Computed values

B3N2P (space group P3m1) by PBEsol → density of states within about 0.2 eV of the Fermi energy 0.063 states/eV per atom, modulus of rigidity (Hill average) 189.4 GPa, polycrystalline Young's modulus (Hill) 454.7 GPa, elastic stiffness coefficient c11 464.5 GPa, elastic stiffness coefficient c12 76.15 GPa, elastic stiffness coefficient c13 146.6 GPa
beta-Ge3N4 (space group P63/m), (0001) surface, 4.6 Å film by LDA → mean nearest-neighbour distance 1.787 Å, vertical distance between the film's topmost and bottommost nuclei 3.773 Å, shortest interatomic distance d_min 1.735 Å
(11-20)-oriented rhombohedral Al4Cu2Ni surface (space group R3m), 5.5 Å slab by r2SCAN+rVV10 (remark: doubtful: it includes the strain energy of another functional's geometry) → specific surface energy 1.50 J/m2
WCu2P2Cl2, neutral P vacancy defect (Vac_P) in a sheet, 28-atom supercell by r2SCAN → thickness between the outermost atoms 3.601 Å, average outward displacement of the defect's nearest neighbors -0.081 Å, maximum change in position of a host atom 0.789 Å
Li (space group Im-3m), neutral Li interstitial, 54-atom cell, from the pure elements by LDA (remark: doubtful: it includes the strain energy of another functional's geometry) → defect formation enthalpy ΔHf 0.48 eV
(10-10)-oriented trigonal InAl5N6 surface (space group P31m), 14.4 Å slab by LDA → electron affinity (EA) 3.81 eV
CoFe (space group R-3m), (10-10) surface, 5.0 Å film by PBEsol → specific surface energy 2.81 J/m2
(001)-oriented cubic Mn surface (space group Fm-3m), 3.5 Å slab by LDA (remark: doubtful: it includes the strain energy of another functional's geometry) → specific surface energy 3.59 J/m2
Li2ClF (space group P4/mmm) by PBEsol+D3 (remark: doubtful: it includes the strain energy of another functional's geometry) → mixing enthalpy with respect to Fm-3m LiF and Fm-3m LiCl 188.5 meV atom⁻¹
(001)-oriented monoclinic MgCaO4 surface (space group P2_1/c), 7.8 Å slab by PBEsol → mean nearest-neighbour distance 1.724 Å, vertical distance between the film's topmost and bottommost nuclei 6.201 Å, shortest interatomic distance d_min 1.489 Å
monoclinic TaCrN2 (space group Cm) by HSE06 (remark: not the ground state) → magnetic moment 0.84 μB per atom
(11-20)-oriented trigonal LuLaO3 surface (space group P3m1), 5.6 Å slab by HSE06 → electron affinity (EA) 1.30 eV
(11-20)-oriented beta-Nb2N surface (space group P-31m), 5.2 Å slab by LDA → mean nearest-neighbour distance 2.060 Å, vertical distance between the film's topmost and bottommost nuclei 3.887 Å, shortest interatomic distance d_min 2.042 Å
hexagonal NbTa2N3 (space group P-62m) by PBEsol → E_form -1.35 eV per atom
orthorhombic Nb3CN2 (space group Immm) by PBEsol → E_form -1.04 eV per atom
Pt3Cd (space group Pm-3m), (111) surface, 11.5 Å film by r2SCAN → specific surface energy 1.35 J/m2